Relaxed structures from a DFT study of an adatom of Hf on free-standing monolayer 2H-MoTe2

They can include metastable forms and reference structures, such as a clean host or a free molecule. Learned potentials proposed many of the starting structures, and made any amorphous part.

A slab (HfMo36Te72, charge -2), relaxed in r2SCAN+rVV10:
109
Lattice="21.2375 0 0 -10.6187 18.3922 0 0 0 20" pbc="T T F"
Te -0.004 2.114 6.957
Te 17.675 2.114 6.958
Te 7.013 14.272 6.956
Te 10.657 14.272 6.956
Te -8.802 17.352 6.959
Te 5.237 17.352 6.96
Te 7.064 2.044 7.097
Te 10.607 2.044 7.098
Te 5.291 5.115 7.096
Te 8.836 5.114 7.14
Te 12.38 5.115 7.096
Te 1.758 5.151 7.067
Te 15.913 5.15 7.067
Te -3.547 8.191 7.096
Te -0.02 8.192 7.096
Te 3.518 8.185 7.145
Te 7.062 8.184 7.095
Te 10.609 8.184 7.094
Te 14.153 8.185 7.145
Te -5.31 11.246 7.096
Te -1.783 11.246 7.146
Te 1.743 11.246 7.097
Te 5.265 11.227 7.066
Te 12.406 11.227 7.065
Te -3.547 14.301 7.098
Te -0.02 14.301 7.098
Te -5.291 17.359 7.069
Te -1.783 17.367 7.148
Te 1.725 17.359 7.069
Te 3.498 2.032 7.155
Te 14.173 2.032 7.155
Te -1.783 5.099 7.167
Te 8.835 11.279 7.152
Te -7.108 14.32 7.17
Te 3.541 14.32 7.17
Te 8.836 17.376 7.365
Mo 0.254 0.161 8.78
Mo 17.419 0.16 8.781
Mo 8.835 15.021 8.778
Mo 7.033 0.014 8.905
Mo 10.638 0.014 8.905
Mo 19.454 2.934 8.86
Mo 8.836 3.037 8.904
Mo 1.655 3.135 8.86
Mo 5.322 3.086 8.892
Mo 12.35 3.086 8.892
Mo 16.017 3.135 8.86
Mo 3.517 6.105 8.902
Mo 14.154 6.105 8.902
Mo 0.038 6.168 8.896
Mo 7.036 6.154 8.902
Mo 10.635 6.154 8.902
Mo 17.633 6.168 8.896
Mo -5.284 9.224 8.909
Mo -1.783 9.175 8.912
Mo 1.718 9.224 8.909
Mo 5.319 9.226 8.902
Mo 8.836 9.173 8.889
Mo 12.352 9.226 8.901
Mo 3.525 12.207 8.897
Mo 14.146 12.207 8.897
Mo -3.577 12.281 8.913
Mo 0.01 12.281 8.913
Mo 6.958 12.324 8.858
Mo 10.713 12.325 8.857
Mo -1.783 15.288 8.912
Mo -5.27 15.362 8.899
Mo 1.703 15.362 8.899
Mo 5.419 15.403 8.863
Mo 12.252 15.403 8.862
Mo -7.088 18.276 8.861
Mo 3.522 18.277 8.861
Hf 8.838 17.372 10.359
Te 3.475 2.02 10.593
Te 14.197 2.02 10.594
Te -1.783 5.058 10.606
Te 8.836 11.306 10.59
Te -7.144 14.339 10.606
Te 3.577 14.339 10.607
Te -0.035 1.991 10.714
Te 7.053 2.047 10.706
Te 10.618 2.048 10.706
Te 17.707 1.99 10.714
Te 1.745 5.106 10.713
Te 5.288 5.106 10.704
Te 8.836 5.116 10.667
Te 12.383 5.106 10.704
Te 15.926 5.106 10.713
Te -3.55 8.175 10.717
Te -0.017 8.175 10.718
Te 3.524 8.182 10.668
Te 7.07 8.193 10.703
Te 10.601 8.193 10.703
Te 14.147 8.182 10.667
Te -1.783 11.245 10.682
Te -5.325 11.251 10.718
Te 1.759 11.251 10.718
Te 5.299 11.261 10.713
Te 12.372 11.261 10.713
Te -3.559 14.309 10.719
Te -0.007 14.309 10.72
Te 7.109 14.359 10.716
Te 10.562 14.359 10.716
Te -8.928 17.388 10.717
Te -5.338 17.37 10.716
Te -1.783 17.373 10.67
Te 1.771 17.37 10.716
Te 5.362 17.388 10.717
Te 8.839 17.348 13.044

A slab (HfMo36Te72, charge -2), relaxed in r2SCAN+rVV10:
109
Lattice="21.2375 0 0 -10.6187 18.3922 0 0 0 20" pbc="T T F"
Te 0.068 2.003 6.957
Te 14.105 2.005 6.958
Te -1.755 5.158 6.956
Te 15.925 5.156 6.958
Te 5.264 17.315 6.957
Te 8.908 17.315 6.958
Te 3.578 2.011 7.068
Te 7.086 2.019 7.148
Te 10.594 2.012 7.069
Te 5.314 5.088 7.098
Te 8.857 5.088 7.098
Te 0.007 8.195 7.068
Te 3.54 8.16 7.098
Te 7.086 8.159 7.144
Te 10.631 8.161 7.099
Te 14.163 8.194 7.07
Te -5.297 11.235 7.099
Te -1.77 11.235 7.099
Te 1.768 11.229 7.148
Te 5.312 11.229 7.098
Te 8.859 11.229 7.099
Te 12.403 11.229 7.15
Te -7.061 14.289 7.1
Te -3.534 14.289 7.149
Te -0.007 14.289 7.098
Te 3.515 14.271 7.069
Te 10.655 14.27 7.07
Te -5.297 17.344 7.099
Te -1.771 17.344 7.098
Te 1.748 5.077 7.156
Te 12.423 5.078 7.155
Te -3.534 8.14 7.174
Te 7.086 14.323 7.157
Te -8.857 17.363 7.173
Te 1.791 17.364 7.172
Te 17.706 2.028 7.363
Mo -1.493 3.205 8.778
Mo 15.669 3.203 8.781
Mo 7.086 18.067 8.778
Mo 3.6 0.014 8.899
Mo 10.57 0.014 8.899
Mo 14.288 0.057 8.862
Mo 21.121 0.056 8.863
Mo 1.78 2.928 8.86
Mo 12.392 2.93 8.86
Mo 5.283 3.059 8.905
Mo 8.888 3.058 8.905
Mo 17.704 5.97 8.862
Mo 3.572 6.131 8.893
Mo 7.085 6.08 8.905
Mo 10.599 6.131 8.893
Mo -0.098 6.18 8.86
Mo 14.268 6.178 8.861
Mo 1.766 9.148 8.905
Mo 12.404 9.148 8.906
Mo -1.711 9.213 8.899
Mo 5.285 9.199 8.905
Mo 8.886 9.199 8.906
Mo 15.881 9.213 8.9
Mo -3.534 12.218 8.915
Mo 7.085 12.216 8.894
Mo -7.034 12.268 8.913
Mo -0.033 12.269 8.912
Mo 3.569 12.271 8.905
Mo 10.601 12.271 8.907
Mo 1.774 15.25 8.899
Mo 12.396 15.25 8.901
Mo -5.327 15.325 8.915
Mo -1.74 15.326 8.914
Mo 5.208 15.37 8.861
Mo 8.963 15.37 8.862
Mo -3.533 18.331 8.912
Hf 17.711 2.027 10.359
Te 1.724 5.064 10.593
Te 12.446 5.063 10.594
Te -3.533 8.098 10.606
Te 7.085 14.351 10.594
Te -8.894 17.385 10.607
Te 1.827 17.385 10.605
Te -0.058 2.041 10.716
Te 3.531 2.023 10.716
Te 7.086 2.026 10.67
Te 10.64 2.023 10.715
Te 14.229 2.041 10.717
Te -1.785 5.03 10.716
Te 15.956 5.029 10.718
Te 5.303 5.091 10.707
Te 8.868 5.091 10.706
Te -0.006 8.148 10.716
Te 3.537 8.149 10.707
Te 10.633 8.149 10.707
Te 14.177 8.147 10.716
Te 7.085 8.159 10.669
Te -5.299 11.219 10.722
Te -1.767 11.219 10.721
Te 1.773 11.226 10.67
Te 5.319 11.237 10.707
Te 8.851 11.236 10.708
Te 12.397 11.225 10.671
Te -7.075 14.295 10.722
Te -3.533 14.29 10.684
Te 0.008 14.295 10.721
Te 3.548 14.306 10.716
Te 10.622 14.305 10.717
Te -5.309 17.354 10.721
Te -1.757 17.354 10.721
Te 5.359 17.406 10.716
Te 8.812 17.407 10.718
Te 17.705 2.032 13.044

A slab (HfMo36Te72, charge -2, net moment 2 μB), relaxed in r2SCAN+rVV10:
109
Lattice="21.2375 0 0 -10.6187 18.3922 0 0 0 20" pbc="T T F"
Te 0.005 2.134 7.044
Te -8.744 17.326 6.966
Te 5.184 17.32 6.965
Te 7.074 2.053 7.134
Te 10.609 2.052 7.136
Te 17.685 2.117 7.061
Te 1.772 5.142 7.14
Te 5.301 5.129 7.142
Te 12.382 5.127 7.146
Te 15.911 5.134 7.143
Te -5.314 11.241 7.146
Te 1.753 11.24 7.144
Te 5.292 11.255 7.131
Te 12.386 11.256 7.133
Te -3.54 14.287 7.13
Te -0.022 14.287 7.129
Te 7.056 14.329 7.063
Te 10.616 14.332 7.065
Te -5.259 17.351 7.092
Te 1.703 17.351 7.096
Te 3.526 2.03 7.176
Te 14.157 2.027 7.177
Te -1.778 5.13 7.176
Te 8.842 5.131 7.17
Te -3.55 8.182 7.158
Te -0.01 8.185 7.156
Te 3.534 8.197 7.178
Te 7.072 8.203 7.151
Te 10.609 8.202 7.152
Te 14.146 8.194 7.18
Te -1.781 11.234 7.171
Te 8.839 11.296 7.191
Te -7.093 14.311 7.188
Te 3.529 14.307 7.185
Te -1.779 17.36 7.155
Te 8.845 17.5 7.454
Mo 0.386 0.142 8.816
Mo 17.299 0.108 8.825
Mo 7.063 0.005 8.928
Mo 10.615 0.005 8.929
Mo -1.766 3.063 8.933
Mo 1.71 3.105 8.916
Mo 5.325 3.088 8.929
Mo 8.841 3.058 8.936
Mo 12.359 3.085 8.932
Mo 15.971 3.096 8.92
Mo 7.054 6.16 8.947
Mo 10.628 6.16 8.948
Mo 8.84 9.208 8.945
Mo 3.525 12.228 8.942
Mo 14.151 12.23 8.944
Mo -3.561 12.268 8.948
Mo 0 12.268 8.948
Mo 7.007 12.341 8.925
Mo 10.67 12.343 8.925
Mo 8.833 15.213 8.877
Mo -5.265 15.35 8.925
Mo -1.78 15.294 8.936
Mo 1.705 15.347 8.926
Mo 5.355 15.4 8.908
Mo 12.315 15.406 8.909
Mo -7.039 18.283 8.888
Mo 3.484 18.283 8.892
Mo 3.539 6.135 8.95
Mo 14.145 6.132 8.953
Mo 17.67 6.148 8.954
Mo 0.011 6.152 8.952
Mo -5.302 9.217 8.957
Mo -1.779 9.186 8.958
Mo 1.742 9.218 8.956
Mo 5.32 9.236 8.951
Mo 12.36 9.236 8.952
Hf 8.854 17.944 10.466
Te 3.518 2.005 10.652
Te 7.068 2.046 10.729
Te 10.613 2.045 10.731
Te 14.165 2.001 10.658
Te -1.776 5.105 10.724
Te 1.768 5.107 10.744
Te 5.302 5.111 10.743
Te 8.841 5.12 10.718
Te 12.38 5.109 10.745
Te 15.916 5.1 10.747
Te 3.539 8.194 10.729
Te 7.076 8.203 10.747
Te 10.604 8.203 10.748
Te 14.141 8.193 10.73
Te -1.78 11.245 10.733
Te 8.839 11.319 10.681
Te -7.113 14.341 10.666
Te -3.549 14.306 10.744
Te -0.013 14.305 10.744
Te 3.548 14.336 10.668
Te -5.301 17.363 10.739
Te -1.78 17.366 10.709
Te 1.742 17.362 10.739
Te -0.02 2.026 10.773
Te 17.712 2.014 10.765
Te -3.551 8.177 10.756
Te -0.007 8.178 10.757
Te -5.32 11.253 10.756
Te 1.76 11.252 10.755
Te 5.308 11.28 10.752
Te 12.369 11.281 10.753
Te 7.093 14.403 10.75
Te 10.576 14.407 10.75
Te -8.844 17.383 10.771
Te 5.282 17.372 10.778
Te 8.857 17.212 13.035

A slab (HfMo36Te72, charge -2, net moment 4 μB), relaxed in r2SCAN+rVV10:
109
Lattice="21.2375 0 0 -10.6187 18.3922 0 0 0 20" pbc="T T F"
Te 0.063 2.107 7.27
Te 3.547 2.049 7.388
Te 7.076 2.033 7.382
Te 10.608 2.031 7.384
Te 14.123 2 7.357
Te -1.749 5.147 7.385
Te 1.783 5.12 7.405
Te 5.316 5.111 7.376
Te 8.854 5.102 7.38
Te 12.4 5.081 7.398
Te 15.96 5.084 7.422
Te -3.531 8.193 7.372
Te 0.002 8.193 7.38
Te 3.538 8.179 7.379
Te 7.081 8.171 7.383
Te 10.625 8.169 7.384
Te 14.169 8.162 7.381
Te -5.305 11.234 7.383
Te -1.769 11.248 7.379
Te 1.761 11.241 7.38
Te 5.298 11.23 7.387
Te 8.834 11.244 7.398
Te 12.391 11.24 7.387
Te -7.059 14.288 7.358
Te -3.54 14.303 7.385
Te -0.004 14.303 7.38
Te 3.529 14.296 7.406
Te 7.032 14.278 7.356
Te 10.613 14.31 7.408
Te -8.864 17.368 7.437
Te -5.314 17.361 7.375
Te -1.778 17.36 7.376
Te 1.757 17.36 7.403
Te 5.294 17.354 7.41
Te 17.761 2.067 7.527
Te 8.887 17.375 7.512
Mo 3.576 0.008 9.177
Mo 0.083 0.257 9.195
Mo 12.38 3.019 9.188
Mo 15.774 3.023 9.2
Mo -1.507 3.139 9.197
Mo 1.765 3.054 9.187
Mo 5.321 3.075 9.173
Mo 8.844 3.058 9.173
Mo 3.567 6.148 9.175
Mo 7.085 6.125 9.172
Mo 10.62 6.12 9.173
Mo 14.161 6.131 9.178
Mo -3.501 6.194 9.188
Mo 0.011 6.173 9.181
Mo -5.298 9.193 9.175
Mo -1.772 9.217 9.177
Mo 1.771 9.207 9.175
Mo 5.305 9.188 9.176
Mo 8.848 9.188 9.175
Mo 12.4 9.189 9.172
Mo 3.524 12.238 9.182
Mo 10.617 12.243 9.18
Mo -7.062 12.265 9.175
Mo -3.536 12.26 9.174
Mo -0.006 12.267 9.177
Mo 7.042 12.265 9.191
Mo 8.75 15.184 9.203
Mo -8.784 15.257 9.188
Mo -5.314 15.316 9.175
Mo -1.768 15.323 9.176
Mo 1.746 15.314 9.19
Mo 5.309 15.292 9.205
Mo 6.989 18.322 9.24
Mo -3.541 18.375 9.172
Mo -0.029 18.384 9.18
Mo 3.51 18.39 9.206
Te 17.747 2.144 10.886
Te 8.957 17.332 10.895
Te -8.833 17.369 10.938
Te 3.56 2.048 10.969
Te 7.076 2.033 10.962
Te 10.594 2.033 10.976
Te 14.107 2.011 11.043
Te 1.79 5.129 10.957
Te 5.319 5.111 10.97
Te 8.852 5.103 10.965
Te 12.393 5.093 10.96
Te 15.944 5.114 10.955
Te -1.738 5.172 10.995
Te -3.532 8.206 10.988
Te 0.004 8.199 10.974
Te 3.538 8.178 10.971
Te 7.082 8.167 10.965
Te 10.627 8.169 10.961
Te 14.165 8.168 10.968
Te -5.304 11.234 10.966
Te -1.771 11.249 10.973
Te 1.755 11.235 10.975
Te 5.292 11.218 10.978
Te 8.84 11.232 10.965
Te 12.397 11.232 10.963
Te -7.047 14.282 11.001
Te -3.541 14.302 10.964
Te -0.017 14.297 10.981
Te 3.51 14.272 10.976
Te 7.031 14.262 11.048
Te 10.632 14.28 10.97
Te -5.307 17.362 10.973
Te -1.788 17.36 10.974
Te 1.724 17.356 10.979
Te 0.077 2.112 11.131
Te 5.222 17.314 11.06
Hf 17.773 0.046 12.73

A slab (HfMo36Te72, charge -2, net moment 6 μB), relaxed in r2SCAN+rVV10:
109
Lattice="21.2375 0 0 -10.6187 18.3922 0 0 0 20" pbc="T T F"
Te 14.115 1.999 7.349
Te 0.069 2.083 7.282
Te 7.019 14.29 7.349
Te 3.553 2.046 7.383
Te 7.079 2.034 7.364
Te 10.603 2.03 7.37
Te -1.757 5.131 7.375
Te 1.779 5.119 7.383
Te 5.314 5.111 7.36
Te 8.85 5.104 7.366
Te 12.392 5.081 7.385
Te 15.947 5.08 7.405
Te -3.542 8.183 7.361
Te -0.007 8.185 7.364
Te 3.532 8.178 7.364
Te 7.076 8.177 7.366
Te 10.618 8.174 7.37
Te 14.158 8.161 7.369
Te -5.318 11.234 7.371
Te -1.779 11.241 7.365
Te 1.751 11.237 7.363
Te 5.291 11.232 7.37
Te 12.377 11.245 7.369
Te 8.827 11.256 7.385
Te -7.072 14.298 7.361
Te -3.543 14.296 7.365
Te -0.013 14.297 7.365
Te 3.515 14.291 7.392
Te 10.603 14.335 7.405
Te 5.26 17.342 7.377
Te -8.823 17.37 7.375
Te -5.304 17.358 7.364
Te -1.781 17.356 7.363
Te 1.746 17.356 7.392
Te 17.747 2.05 7.516
Te 8.879 17.409 7.515
Mo 0.17 0.19 9.183
Mo 12.371 3.02 9.176
Mo 15.77 3.025 9.189
Mo -1.519 3.117 9.183
Mo 1.769 3.065 9.171
Mo 5.331 3.075 9.157
Mo 8.84 3.058 9.159
Mo 3.559 6.145 9.157
Mo 7.08 6.131 9.156
Mo 10.615 6.124 9.159
Mo 14.151 6.129 9.166
Mo -3.515 6.179 9.174
Mo 0.006 6.165 9.165
Mo -5.309 9.192 9.161
Mo -1.781 9.208 9.161
Mo 1.76 9.203 9.158
Mo 5.3 9.192 9.159
Mo 8.842 9.196 9.159
Mo 12.39 9.197 9.158
Mo 3.515 12.233 9.167
Mo -7.082 12.264 9.161
Mo -3.544 12.259 9.159
Mo -0.014 12.262 9.161
Mo 7.031 12.268 9.176
Mo 10.614 12.256 9.166
Mo 8.735 15.21 9.189
Mo -8.795 15.323 9.174
Mo -5.304 15.311 9.161
Mo -1.777 15.314 9.161
Mo 1.734 15.306 9.177
Mo 5.284 15.298 9.195
Mo 6.927 18.303 9.225
Mo -7.046 18.38 9.165
Mo -3.538 18.38 9.158
Mo -0.037 18.384 9.167
Mo 3.502 18.384 9.195
Te 3.565 2.048 10.945
Te 17.742 2.127 10.866
Te 1.787 5.129 10.945
Te 8.846 5.107 10.949
Te 12.384 5.094 10.948
Te 15.932 5.111 10.947
Te 7.076 8.173 10.949
Te 10.618 8.174 10.946
Te -5.317 11.235 10.95
Te 8.834 11.243 10.948
Te 10.623 14.307 10.947
Te 8.943 17.366 10.867
Te 7.077 2.035 10.952
Te 10.588 2.032 10.964
Te 14.099 2.01 11.029
Te 5.316 5.113 10.952
Te -1.744 5.157 10.975
Te -3.542 8.197 10.97
Te -0.004 8.191 10.957
Te 3.532 8.177 10.952
Te 14.155 8.17 10.953
Te -1.781 11.241 10.956
Te 1.745 11.228 10.96
Te 5.284 11.218 10.964
Te 12.383 11.238 10.953
Te -7.06 14.291 10.97
Te -3.544 14.294 10.956
Te -0.027 14.289 10.968
Te 3.495 14.263 10.965
Te 7.021 14.27 11.028
Te -8.795 17.368 10.975
Te -5.297 17.358 10.957
Te -1.792 17.355 10.96
Te 1.711 17.352 10.965
Te 0.087 2.093 11.09
Te 5.188 17.3 11.066
Hf 17.765 0.039 12.718
